α-cristobalite SiO$_2$(101) surface with 4.9 single silanols/nm², etch step (*O)2SiF2 + SF4(g) → (*O)SiF3 + *OSF3 (SF4 breaking the Si-O back bond; once the site has reacted with 1 HF), computational cell spanning 1.63 nm² in the surface plane / r2SCAN+rVV10 / zero-point correction to the activation barrier (from the adsorbed state): 0.01 eV / zero-point correction to the transition-state energy (relative to the separated reactants): 0.02 eV / zero-point correction to the adsorption energy before reaction: 0.02 eV / zero-point correction to the reaction energy (from the separated reactants to the product): 0.03 eV
clean Si$_{0.5}$Ge$_{0.5}$(001)-(2×1) with a$_{in}$-plane = a_Si (ε = −2.0%), reaction BH3(g) → BH2* + H* (dissociative adsorption) at the two atoms of one dimer (bare Si and bare Si), cell cross-section 2.36 nm² parallel to the surface / r2SCAN+rVV10 (remark: one random arrangement of the alloy) / zero-point correction to the activation barrier (from the adsorbed state): -0.05 eV / zero-point correction to the transition-state energy (relative to the separated reactants): 0.05 eV / zero-point correction to the adsorption energy before reaction: 0.10 eV / zero-point correction to the reaction energy (from the separated reactants to the product): 0.07 eV
H-terminated Si(111) (one H per surface Si atom), etch step (*Si)3Si• + CH2F2(g) → (*Si)3SiF + CH2F(g) (the dangling bond taking F from CH2F2), computational cell spanning 1.15 nm² in the surface plane / r2SCAN+rVV10 / zero-point correction to the activation barrier (from the adsorbed state): -0.08 eV / zero-point correction to the transition-state energy (relative to the separated reactants): -0.07 eV / zero-point correction to the adsorption energy before reaction: 0.01 eV / zero-point correction to the reaction energy (from the separated reactants to the separated products): -0.15 eV